Simulation summary

Q: What does HSE give for the (100) surface plane of AuNb4 (C2/m) (13.4-Å-thick slab)?
A: The DOS within ~0.2 eV of EF is 0.891 states/eV per atom.

Q: What does AM05 give for the (11-20) surface plane of Ag4CuIn (P3m1) (8.8-Å-thick slab) (remark: doubtful)?
A: The DOS within ~0.2 eV of EF is 0.409 states/eV per atom.